Calculated properties

A sheet of Hf3ZrS4Se4 (space group Pm) (2 layers) was studied in DFT (PBE), where its electron effective mass equals 0.36 mₑ.

Within vdW-DF, an ultrathin sheet of ordered MoS0.5Se1.5 (space group P2_1/m) (2 layers) (remark: doubtful) is found to have an electron effective mass of 0.99 mₑ.

HfPtS4 (space group P2/m) was studied in r2SCAN+D3(BJ) (remark: doubtful: the cell's symmetry or starting geometry may have kept it from a lower structure), where its electron effective mass equals 0.44 mₑ.

An ultrathin sheet of rhombohedral chromium(III) chloride (space group R-3) (2 layers) was studied in DFT (r2SCAN) (remark: doubtful), where its electron effective mass equals 5.17 mₑ.

Within DFT (PBEsol), CsRbAs2O4 (space group Pmc2_1) (remark: doubtful) is found to have an electron effective mass of 2.90 mₑ.

Cs2KGaCl6 (space group F-43m) was studied in DFT (PBEsol), where its electron effective mass equals 0.48 mₑ.

Within DFT (PBEsol), demicheleite-(I) (bismuth sulfoiodide) is found to have an electron effective mass of 0.30 mₑ.

Within WC, In6Al5GaP10As2 (space group P1) is found to have an electron effective mass of 0.10 mₑ.